When the (100) surface of WPtCu (P4/nmm) (6.9 Å film) is calculated with BEEF-vdW, the calculated energy band gap is 0.00 eV.
When the (11-20) surface of Y4CuZn2Ga (R-3m) (9.9 Å film) is calculated with DFT-HSE06, the electronic DOS in a window of about ±0.2 eV centered on the Fermi energy is 0.798 states/eV per atom.
We ran DFT-HSE06 on S on the O site (site 2 of 3) in AgInSe<sub>2</sub>O<sub>8</sub> (C2/m, #12) (substituted fraction x = 1/32) and found that its calculated largest gap near E<sub>F</sub> is 2.976 eV and its calculated energy gap between occupied and unoccupied states is 2.976 eV.
In the lab, CsPbBr3 (orthorhombic, Pnma) shows a density of 4.86 g/cm³. When tetragonal CsPbBr<sub>3</sub> is calculated with DFT-HSE06, the unit cell dimension a is 8.269 Å, the length of lattice vector c is 6.036 Å, the mass density is 4.665 g/cc, the average nearest-neighbor distance is 3.157 Å and the average bond length from Pb to its 6 closest atoms is 3.011 Å.
When Sc<sub>3</sub>HfPd<sub>4</sub> (R-3m, #166) is calculated with DFT-HSE06, the calculated energy band gap is 0.00 eV.
We ran DFT-HSE06 on neutral H at an interstitial site in CoPdGe<sub>4</sub> (R-3m, #166) (supercell of 24 atoms) and found that its electronic DOS in a window of about ±0.4 eV centered on the Fermi energy is 0.256 states/eV per atom.
We ran DFT-r2SCAN on Mg<sub>8</sub>Ag<sub>6</sub>Sn (R-3, #148) and found that its electronic DOS in a window of about ±0.4 eV centered on the Fermi energy is 0.328 states/eV per atom.
We ran DFT-HSE06 on a Ti<sub>2</sub>NiAl(100) slab (I4/mmm, #139) (10.3 Å thin film) and found that its work function is 4.10 eV.
We ran PET-OMAD-S (machine-learned potential) on a HfNi<sub>7</sub>As<sub>2</sub>(100) slab (I4/mmm, #139) (7.4 Å thin film) and found that its specific surface energy is 1.62 J/m².
We ran SevenNet-l3i5 (machine-learned potential) on a neutral vacancy on the Ta sublattice in Ta<sub>3</sub>Pt (Pm-3n, #223) (32-atom simulation cell, Ta-rich chemical potentials) and found that its defect formation enthalpy ΔH<sub>f</sub> is 2.11 eV.
We ran DFT-HSE06 on Sr2Pt2InSn3 (Cm) (remark: doubtful: it includes the strain energy of another functional's geometry) and found that its formation energy from the elements is -0.80 eV atom⁻¹.
When a neutral S vacancy in Sr3SSe2 (P-3m1) (24-atom cell, from the pure elements) is calculated with DFT-HSE06, the defect formation enthalpy ΔH<sub>f</sub> is 5.04 eV.
When S substituting for C in Ti2RhC (R-3m) (1 in 7) is calculated with DFT-r2SCAN, the unit cell dimension a is 3.032 Å, the length of lattice vector c is 19.66 Å, the ⟨d⟩ from the doped site to its 6 NNs is 2.301 Å and the change in cell volume per atom is 2.898 %.
When neutral Y on the In site in a sheet of YInI<sub>6</sub> (pure-element reservoirs, 32-atom supercell) is calculated with DFT-PBEsol, the defect formation enthalpy ΔH<sub>f</sub> is -3.85 eV.
We ran DFT-HSE06 on Zn on the Sn site (site 3 of 3) in MgLa<sub>2</sub>Pt<sub>3</sub>Sn<sub>4</sub> (C222, #21) (substituted fraction x = 1/12) and found that its electronic DOS in a window of about ±0.4 eV centered on the Fermi energy is 0.367 states/eV per atom.
When a sheet of In<sub>3</sub>Ga<sub>5</sub>Se<sub>4</sub>S<sub>4</sub> (Pm, #6) (layer count 1) is calculated with HSE06+D3(BJ), the m<sub>e</sub>* is 0.25 m₀.